First-principles data

When the etch step (*Ge)2GeBr2 + Br2(g) → (*Ge)GeBr3 + *GeBr (Br2 breaking the Ge-Ge back bond; once the site has reacted with 1 HBr) on H-terminated Ge(111) with one H per top-layer Ge atom (1.25 nm² cell) is calculated with rev-vdW-DF2//r2SCAN+rVV10 (remark: not checked against measurements; a ligand bridges two atoms, which the equation doesn't show; other bonds change too), the ΔE from the separated reactants to the product is -0.59 eV. When the reaction of adsorbed HCOOH with adsorbed I to give adsorbed HCOO and adsorbed HI on Mo(110) pre-covered with 5.3 I atoms per nm² (1.12 nm² cell) is calculated with r2SCAN+rVV10//rev-vdW-DF2 (remark: not checked against measurements; the layer rearranges into a higher form than its reference, and a lower one may exist), the Δ_rE for separately adsorbed species is 0.85 eV. When the reaction AlH2(MeCp)* → AlH(MeCp)* + H* on Al-terminated D023-ZrAl3(110) is calculated with optB88-vdW//rev-vdW-DF2 (remark: this method puts whole depositions too far uphill), the Δ_rE for separately adsorbed species is 0.25 eV. When Al(CH₃)Cl* → Al(CH₃)* + Cl* on Al/Cu-terminated η2-CuAl(001) (axes b < c < a) is calculated with RPBE//rev-vdW-DF2 (remark: this method puts whole depositions too far uphill), the Δ_rE for separately adsorbed species is -0.05 eV. When SiFCH₃* → SiCH₃* + F* on Si/Ti-terminated Ti₅Si₃(0001) is calculated with r2SCAN+rVV10//rev-vdW-DF2 (remark: not checked against measurements; run without spin, with rev-vdW-DF2's change with spin added; the program warned about an electronic state), the Δ_rE for separately adsorbed species is -0.96 eV. We ran r2SCAN+rVV10//rev-vdW-DF2 on the reaction (Cp)* → cyclo[CCHCHCHCH]* + H* on Rh(100) (remark: not checked against measurements) and found that its Δ_rE for separately adsorbed species is 0.79 eV. We ran rev-vdW-DF2//r2SCAN+rVV10 on the reaction In(CH3)2* → InCH3* + CH3* (decomposition of an adsorbed fragment; the group's CH3 moves to a surface Si atom that is three or more bonds from its site, and its In atom bonds to a surface Si atom that is two bonds from its site) at the two atoms of one dimer (Si-In(CH3)2 and Si-CH3) on Si₀.₅Ge₀.₅(001)-(2×1) at the Si in-plane lattice parameter (ε = −2.0%), otherwise clean (2.36 nm² cell) (remark: not checked against measurements; a state with two lone dangling bonds may have a lower, spin-polarized form; one random arrangement of the alloy; the initial surface has a lower form) and found that its reaction energy (negative = exothermic) is -1.25 eV. We ran optB88-vdW//rev-vdW-DF2 on the surface reaction Al(C₂H₅)₃F_ads → Al(C₂H₅)₂F_ads + C₂H₅_ads at the Al/Ru-terminated (110) surface of RuAl (remark: this method puts whole depositions too far uphill; a bond is so stretched that an adsorbate may be little more than its pieces) and found that its Δ_rE for separately adsorbed species is -0.56 eV. When dissociation of adsorbed Co(NO) into Co* and NO* on Co/Si-terminated CoSi₂(110) is calculated with optB88-vdW//rev-vdW-DF2 (remark: this method puts whole depositions too far uphill), the Δ_rE for separately adsorbed species is -0.41 eV. We ran rev-vdW-DF2 on r2SCAN+rVV10 geometries on the reaction Sn-O + HBr → Sn-Br + H-O of one molecule with one Sn-O bond in amorphous SnO2 (at one 1.98 Å bond picked for a low product, with the attacked Sn bonded to 6 O, and the leaving O to 2 Sn at an angle of 125° to the bond) (remark: the same calculation in r2SCAN+rVV10 missed its lab check on reaction energies; a learned potential made the glass; other bonds change too; the search is unsure in glasses with a metal; the molecule falls apart with no barrier; includes a lasting rearrangement of the glass) and found that its overall reaction energy from the free gas molecule and guest-free glass to the product (negative if downhill) is 0.18 eV. We ran RPBE//r2SCAN+rVV10 on the etch step (*O)2SiF2 + HCl(g) + NH3(g) → (*O)SiClF2 + *OH + NH3(g) (HCl breaking the Si-O back bond, with NH3 as the proton's relay; once the site has reacted with 1 HF) on (101) surface of α-cristobalite SiO₂ with a single-silanol density of 4.9 nm⁻² (1.63 nm² cell) (remark: not checked against measurements) and found that its reaction energy ΔE_r (free reactants → free products) is 0.64 eV, its net energy change from separated reactants to separated products at the best site located is 0.25 eV and its reaction energy from separated reactants to adsorbed products is 0.30 eV. We ran r2SCAN+rVV10 on the reaction Si-Si + HCl → Si-Cl + H-Si of one molecule with one Si-Si bond in hydrogenated amorphous silicon, with 10% H (modelled as H12Si108) (at one 2.37 Å bond picked as typical, with the attacked Si bonded to 4 Si, and the leaving Si to 4 Si at angles of 90°, 96° and 116° to the bond) (remark: this method missed its lab check on reaction energies; a learned potential made the glass; some cells of the glass have a lower form; the molecule splits at another bond first) and found that its overall reaction energy from the free gas molecule and guest-free glass to the product (negative if downhill) is 1.08 eV. We ran HSE06-D3(BJ)//r2SCAN+rVV10 with a ωB97M-V cluster correction on the etch step Cl(g) → Cl (on the site's own Si), with the surface's Si-Si parted (the first reaction of Cl• near the Si-Si dimer bond of (*Si)2(*SiF)SiF) on mono-F-terminated Si(100)-(2×1) (one F bonded to each dimer atom) (1.18 nm² cell) (remark: not checked against measurements; the path was followed in a higher electronic state; without the halogen atom's spin-orbit coupling) and found that its ΔE from the separated reactants to the product is -1.79 eV. We ran rev-vdW-DF2 on r2SCAN+rVV10 geometries on the reaction Ge-Ge + H2O → Ge-OH + H-Ge of one molecule with one Ge-Ge bond in GeSe in non-crystalline form (at one 2.59 Å bond picked for a low transition state and for a low product, with the attacked Ge bonded to 2 Se and 1 Ge, and the leaving Ge to 3 Se and 1 Ge at angles of 107°, 116° and 122° to the bond) (remark: the same calculation in r2SCAN+rVV10 missed its lab check on reaction energies; a learned potential made the glass) and found that its overall reaction energy from the free gas molecule and guest-free glass to the product (negative if downhill) is 0.14 eV. We ran ωB97M-V//r2SCAN+rVV10 on the reaction O-H* + AlMe2(OiPr) → O-AlMe(OiPr)* + CH4 (first ligand exchange) on hydroxylated monoclinic HfO2(-111), with 2.3 terminal OH, 2.3 bridging OH and 2.3 H2O per nm² (1.31 nm² cell) (remark: not checked against measurements) and found that its net reaction energy including product desorption, from separated reactants to separated products is -4.05 eV, its reaction energy for the lowest-energy site found, between separated reactants and separated products is -4.11 eV, its reaction energy from separated reactants to adsorbed products, before desorption is -4.31 eV and its desorption energy of the gaseous product is 0.27 eV. We ran optB88-vdW//rev-vdW-DF2 on the reaction CH₂CHCHCH₂* + O* → CH₂CHCHCH* + OH* on the Ir(100) surface (remark: not checked against measurements) and found that its Δ_rE for separately adsorbed species is -0.24 eV. We ran optB88-vdW//rev-vdW-DF2 on the reaction Sc(MeCp)3* → Sc(cyclo[C(CH2)CHCHCHCH])(MeCp)2* + H* on Sc/Si-terminated ScSi(010) (axes c < a < b) (remark: this method puts whole depositions too far uphill; an adsorbed state has a lower form, perhaps behind a barrier; an adsorbate's ring lies on the surface, and has nearly left its metal) and found that its Δ_rE for separately adsorbed species is -1.14 eV. When SiCl₃CH₃(ads) → CH₃(ads) + SiCl₃(ads) on Mo/Si-terminated t-MoSi₂(110) is calculated with r2SCAN+rVV10//rev-vdW-DF2 (remark: not checked against measurements), the Δ_rE for separately adsorbed species is 0.55 eV. We ran RPBE//rev-vdW-DF2 on the reaction Hf(N(CH3)2)3(NH)* + H* → Hf(N(CH3)2)2(NH)* + HN(CH3)2* on Hf/N-terminated HfN(100) (remark: this method puts whole depositions too far uphill) and found that its Δ_rE for separately adsorbed species is 1.23 eV. When the etch step (*Si)3CH + O(g) → (*Si)3C• + OH(g) (O• taking H) on 4H-SiC(0001̄):H (1 ML, one H per top C atom) (0.98 nm² cell) is calculated with r2SCAN+rVV10 (remark: not checked against measurements; on the hexagonally stacked one of this polytype's two terraces), the reaction energy ΔE = E(separated products) − E(separated reactants) is -0.32 eV. We ran PBE0-D3(BJ) on r2SCAN+rVV10 geometries on the reaction Hf-O + NH3 → Hf-NH2 + H-O of one molecule with one Hf-O bond in Hf₂Si₂O₅N₂ in non-crystalline form (at one 2.02 Å bond picked for a low transition state, with the attacked Hf bonded to 6 O, and the leaving O to 2 Hf at an angle of 104° to the bond) (remark: the same calculation in r2SCAN+rVV10 missed its lab check on reaction energies; a learned potential made the glass; other bonds change too; the search is unsure in glasses with a metal; includes a lasting rearrangement of the glass) and found that its overall reaction energy from the free gas molecule and guest-free glass to the product (negative if downhill) is -1.01 eV. We ran HSE06-D3(BJ)//r2SCAN+rVV10 on the reaction O-H* + Si2Cl6 → O-Si(SiCl3)Cl2* + HCl (first ligand exchange; SiCl3 = trichlorosilyl) on hydroxylated anatase TiO₂(001) surface with a terminal OH density of 4.7 nm⁻² (1.28 nm² cell) (remark: not checked against measurements; other bonds change too) and found that its net reaction energy including product desorption, from separated reactants to separated products is -0.26 eV, its reaction energy from separated reactants to adsorbed products, before desorption is -0.31 eV and its desorption energy of the gaseous product is 0.05 eV. When SiH₃Cl* → SiH₃* + Cl* on Co/Si-terminated CoSi(100) with 0.6 iPr-dad per nm² (1.56 nm² cell, iPr-dad: 1,4-diisopropyl-1,4-diazabutadiene) is calculated with RPBE//rev-vdW-DF2 (remark: not checked against measurements; it may split as it lands), the Δ_rE for separately adsorbed species is -0.10 eV. When *HCHO → *CH₂ + *O on CO*-precovered Ru(0001), 9.8 CO* nm⁻² (1.02 nm² cell) is calculated with optB88-vdW//rev-vdW-DF2 (remark: not checked against measurements), the Δ_rE for separately adsorbed species is -0.64 eV.